Calculated properties

Calculations on Y3Au3Sb4 (I-43d) (+2.4% biaxial strain in the (001) plane) with GGA-PBEsol yield a calculated minimum direct band gap of 0.676 eV.
With rev-vdW-DF2, we obtain for Hf2Si3Ge5 (I-4m2) a density of states within about 0.2 eV of the Fermi energy of 0.437 states/eV per atom.
With EAM (force field), we obtain for beta-CoAl (+4.5% strain along [111], no Poisson relaxation) a lowest ω_opt(Γ) (< 0 if imaginary) of 289.0 cm-1.
Calculations on Na4SrTe2F2 (P4/mmm) with PBE+D2 yield a calculated band gap of 0.69 eV.